DFT results

polar orthorhombic (Pca21) Hf0.5Zr0.5O2 with Sn on 6.25% of the cation sites ((111) film at +2% biaxial strain, one quasi-random Hf15Zr15Sn2O64 cell, lowest unconstrained path found for polarization reversal in 32 formula units) was studied in HSE06 on r2SCAN+rVV10 geometries (remark: not checked against measurements), where its switching barrier equals 39.9 meV per formula unit.